First-principles data

At the HSE06 level, N on C's site next to S on C's site in C in Fd-3m (charge +2, spin 1/2, about C3v symmetry, nucleus: C with 1 N at 1.49 Å and 3 C at 1.52 to 1.56 Å, 1.49 Å from the atom with the most spin, mean of 3 alike) shows a smallest-magnitude principal value of the ¹³C hyperfine tensor of -4.43 MHz, an A(¹³C) principal value (second largest in magnitude) of -6.92 MHz, a largest-magnitude principal value of the ¹³C hyperfine tensor of -8.16 MHz and a core-polarization contribution to the ¹³C isotropic hyperfine coupling constant of 1.96 MHz.
At the HSE06 level, the phosphorus-carbon pair (P_Si–C_Si) in 4H-SiC (4H polytype, charge 0, spin 1/2, on the quasi-cubic site of Si and the quasi-cubic site of Si, about C1 symmetry, nucleus: C with 1 P at 1.71 Å and 2 Si at 1.82 to 1.83 Å, 2.64 Å from the atom with the most spin) (remark: this charge is never the stable one) shows a smallest-magnitude principal value of the ¹³C hyperfine tensor of 38.5 MHz, an A(¹³C) principal value (second largest in magnitude) of 38.7 MHz, a largest-magnitude principal value of the ¹³C hyperfine tensor of 49.1 MHz and a core-polarization contribution to the ¹³C isotropic hyperfine coupling constant of -2.53 MHz.